According to MACE-MPA-0 (machine-learned potential), ZrSiO4 (P63mc) has a min. optical phonon freq. at Γ (imag. as negative) of 25.56 cm-1.
According to PET-OMat-S (machine-learned potential), MgHgSn2As3P (P1) has a min. optical phonon freq. at Γ (imag. as negative) of 38.25 cm-1.
According to PET-OMAD-S (machine-learned potential), Hf2TaNbGe2 (Immm) (+3% [001]/[010] shear strain) has a min. optical phonon freq. at Γ (imag. as negative) of 86.27 cm-1.
At the non-SCC DFTB (tight binding) level, SiC (P3m1) (+3% uniaxial strain along [11-20]) shows a min. optical phonon freq. at Γ (imag. as negative) of 163.4 cm-1.
At the r2SCAN meta-GGA level, VTiSiC3 (P3m1) (+1.2% shear strain between [11-20] and [1-100]) shows a min. optical phonon freq. at Γ (imag. as negative) of 107.3 cm-1.
According to DFT (PBEsol), ZrTaIr6 (P4/mmm) has a min. optical phonon freq. at Γ (imag. as negative) of 126.3 cm-1, an ab-plane electron-phonon resistivity at room temperature of 8.980 μΩ-cm, a c-axis ρ_e-ph at room temperature of 8.870 μΩ-cm, a λ_e-ph of 0.251 and a conduction-electron mean free path at room temperature of 13.65 nm.
According to r2SCAN meta-GGA, InSbO3 (R3m) (at 1.5 GPa) has a min. optical phonon freq. at Γ (imag. as negative) of 158.3 cm-1, an ε_∞ (isotropic average) of 4.129, a zero-frequency electronic refractive index (directional average) of 2.032 and an optical birefringence (extraordinary minus ordinary) of -0.071.
At the PET-OMat-S (machine-learned potential) level, NiPt2Au9 (C2/m) shows a min. optical phonon freq. at Γ (imag. as negative) of 33.85 cm-1.
At the MACE-MPA-0+D3(BJ) (machine-learned potential) level, CsKTe (F-43m) shows a min. optical phonon freq. at Γ (imag. as negative) of 78.05 cm-1.
At the r2SCAN meta-GGA level, CdPb3Sn2Se6 (Pm) (pressurized to 3 GPa) shows a min. optical phonon freq. at Γ (imag. as negative) of 29.61 cm-1.
At the r2SCAN meta-GGA level, Nb11Os (Immm) (pressurized to 6 GPa) shows a min. optical phonon freq. at Γ (imag. as negative) of 117.8 cm-1.
At the r2SCAN meta-GGA level, LaNiAs (I41md) (using the LaPtAs cell parameters) shows a min. optical phonon freq. at Γ (imag. as negative) of 62.29 cm-1.
At the SevenNet-l3i5 (machine-learned potential) level, ScInSe2 (R3m) shows a min. optical phonon freq. at Γ (imag. as negative) of 17.64 cm-1.
According to DFT (PBEsol), TlAlNAs (R3m) has a min. optical phonon freq. at Γ (imag. as negative) of 21.03 cm-1.
According to SevenNet-l3i5 (machine-learned potential), HfNi2Si3 (P-4m2) has a min. optical phonon freq. at Γ (imag. as negative) of 111.2 cm-1.
According to PET-OMat-S (machine-learned potential), MnCo2Ga3 (P4/mmm) ((110) biaxial strain, ε = -3.6%) has a min. optical phonon freq. at Γ (imag. as negative) of 94.69 cm-1.
According to BEEF-vdW, In4Sb3Bi (P-43m) (+4.5% biaxial strain in the (001) plane, other dimensions held) has a min. optical phonon freq. at Γ (imag. as negative) of 31.79 cm-1.
At the r2SCAN+D3(BJ) level, Mg2Al2S3Te2 (P-3m1) ((0001) biaxial strain, ε = -1.6%) shows a min. optical phonon freq. at Γ (imag. as negative) of 31.96 cm-1.
According to DFT (PBEsol), HfZrCN (Pmm2) has a min. optical phonon freq. at Γ (imag. as negative) of 139.0 cm-1, a λ_e-ph of 0.742 and a conduction-electron mean free path at room temperature of 4.447 nm.
According to r2SCAN meta-GGA, L12 PtPd3 (Pm-3m) ((001) biaxial strain, ε = -2%) has a min. optical phonon freq. at Γ (imag. as negative) of 128.2 cm-1.
At the SevenNet-0 (machine-learned potential) level, Ba2HfTaO6 (Fm-3m) shows a min. optical phonon freq. at Γ (imag. as negative) of 94.43 cm-1.
According to CHGNet 0.3.0 (machine-learned potential), GaIn3As4 (P-3m1) (+4.5% shear strain between [1-100] and [0001]) has a min. optical phonon freq. at Γ (imag. as negative) of -123.4 cm-1.
At the DFT (PBEsol) level, Pt2AgAu (P2/m) shows a min. optical phonon freq. at Γ (imag. as negative) of 71.04 cm-1.
According to DFT (PBEsol), LiZnSBr (P3m1) has a min. optical phonon freq. at Γ (imag. as negative) of 49.54 cm-1, an ε_∞ (isotropic average) of 4.357, a lattice thermal conductivity (κ_xx + κ_yy + κ_zz)/3 at room temperature of 7.002 W/mK, a phonon thermal conductivity perpendicular to the c-axis at room temperature of 8.341 W/mK, a κ_L,c(300 K) of 4.324 W/mK and an average κ_L at room temperature (isotopically pure) of 7.195 W/mK.
At the DFT (PBEsol) level, CdPbAsSb (Cc) shows a min. optical phonon freq. at Γ (imag. as negative) of 28.34 cm-1.
At the DFT (PBEsol) level, Cd3Pt4Li (I4/mmm) (on the lattice of Cd3Pt4In) shows a min. optical phonon freq. at Γ (imag. as negative) of 61.87 cm-1.
According to r2SCAN meta-GGA, Au4Ga3 (I4/mmm) has a min. optical phonon freq. at Γ (imag. as negative) of 20.32 cm-1.
At the r2SCAN+D3(BJ) level, BaSrS2O8 (R-3) shows a min. optical phonon freq. at Γ (imag. as negative) of 76.15 cm-1, an ε_∞ (isotropic average) of 2.609, a zero-frequency electronic refractive index (directional average) of 1.615 and an optical birefringence (extraordinary minus ordinary) of -0.022.
According to r2SCAN meta-GGA, MgCr2SnO6 (R3) has a min. optical phonon freq. at Γ (imag. as negative) of 202.2 cm-1.
According to r2SCAN+D3(BJ), MgAg2SiS4 (I-42m) (at 1 GPa) has a min. optical phonon freq. at Γ (imag. as negative) of 46.96 cm-1, an ε_∞ (isotropic average) of 5.344, a zero-frequency electronic refractive index (directional average) of 2.312 and an optical birefringence (extraordinary minus ordinary) of 0.150.
At the PET-OMat-S (machine-learned potential) level, InNiF6 (R-3) shows a min. optical phonon freq. at Γ (imag. as negative) of 123.7 cm-1.
According to r2SCAN+D3(BJ)-ATM, Li4AgCl5 (R-3m) has a min. optical phonon freq. at Γ (imag. as negative) of 49.91 cm-1, an ε_∞ (isotropic average) of 3.138, a zero-frequency electronic refractive index (directional average) of 1.771 and an optical birefringence (extraordinary minus ordinary) of 0.001.